DFT results

| Compound | Space group | Theory | Result |
|---|---|---|---|
| tetragonal CaMg8Al4 | I4/mmm | DFT-r2SCAN | orbital-resolved DOS at E_F for Ca 3d (eV⁻¹ per Ca atom) 0.48; orbital-resolved DOS at E_F for Al 3p (eV⁻¹ per Al atom) 0.40 |
| monoclinic Y3Ga4Al2 | C2/m | DFT-r2SCAN | calculated E_gap 0.00 eV |